DFT results

ordered Sn0.25Ge0.5Si0.25Se2 (P-4, tetragonal), -0.5% biaxial strain parallel to (100); HSE06; lattice constant c 9.622 Å; density 4.404 g/cm³; mean distance to the nearest neighbour 2.340 Å; shortest distance from Ge to its first shell of neighbours 2.355 Å; longest distance from Ge to its first shell of neighbours 2.378 Å; strain normal to the (100) plane 0.264 %
SnIn3Cu8 (R3m, rhombohedral); optPBE-vdW; calculated band gap 0.00 eV
Ga2Al3NP4 (R3m); HSE06; calculated smallest direct gap 1.080 eV
wurtzite AlAs, +1% strain applied along the [0001] axis; PBEsol+D3; electron effective mass 0.29 electron masses; vs measured: unstrained AlAs (F-43m): electron mass 0.71 m_e (low temperature)
Al5N2PAs2 (R3m, rhombohedral); r²SCAN; volume 17.0 Å³ per atom
A15 PtMo3 (Pm-3n, cubic), under an applied pressure of 20 GPa; PBEsol+DMFT; largest lasting moment of a d shell in the paramagnet 0.128 μB; largest instantaneous moment of a d shell 1.760 μB; mass enhancement of the quasiparticles 1.108
ordered SrS0.2Se0.8 (Immm, orthorhombic); r²SCAN; volume 30.3 Å³ per atom
In2BAs3 (I4/mmm); PBEsol; volume 19.4 Å³ per atom
MgGeIn2Sb2O8 (Cm), on the lattice of MgGeAl2In2O8; GAM; hole mass (harmonic mean over directions) 1.435 m_e
Fe4PbAs10O22 (P-1, triclinic), +1% biaxial strain in (001), no Poisson relaxation; rVV10 (remark: not the ground state); lowest optical phonon at the zone centre (negative if imaginary) 35.85 cm⁻¹
C6N6O3 (P2_1/c, monoclinic), under an applied pressure of 4 GPa; HSEsol; calculated smallest direct gap 4.800 eV
SnBaLi2STeSe2 (Cm, monoclinic); r²SCAN; volume 28.2 Å³ per atom